Compound & Symmetry & System & Method & Result \\
\hline
La3B4 & Immm & (100) surface, 7.9 Å film & r²SCAN & density of electronic states g(E) within roughly 0.2 eV on either side of the Fermi level 0.606 states/eV per atom \\
AgCuAu2Sn2 & Cmme & (110) surface, 8.0 Å film & r²SCAN+SOC & density of electronic states g(E) within roughly 0.2 eV on either side of the Fermi level 0.382 states/eV per atom \\
tetragonal NiYLa2 & P4mm & - & HSE06 & density of electronic states g(E) within roughly 0.2 eV on either side of the Fermi level 0.926 states/eV per atom; average Fermi velocity 4.032 10⁵ m/s \\
AuSn5P4 & I4/mmm & - & r²SCAN & density of electronic states g(E) within roughly 0.2 eV on either side of the Fermi level 0.380 states/eV per atom \\
(001)-oriented tetragonal Nb2Ta surface & I4/mmm & film 9.8 angstroms in thickness & MS-PBEl & density of electronic states g(E) within roughly 0.2 eV on either side of the Fermi level 0.985 states/eV per atom \\
(101)-oriented tetragonal Al4CoGd2Ge2 surface & I4/mmm & film 8.0 angstroms in thickness & vdW-DF2 & density of electronic states g(E) within roughly 0.2 eV on either side of the Fermi level 0.698 states/eV per atom; spin polarization P close to the Fermi level -15.78 %; maximum local spin moment 6.810 μ_B \\
(10-10)-oriented hexagonal CuMgCa surface & P-62m & film 6.5 angstroms in thickness & HSE06 & density of electronic states g(E) within roughly 0.2 eV on either side of the Fermi level 0.482 states/eV per atom \\
(11-20)-oriented rhombohedral Zn2AgBa surface & R-3m & film 4.5 angstroms in thickness & HISS+SOC & density of electronic states g(E) within roughly 0.2 eV on either side of the Fermi level 0.593 states/eV per atom \\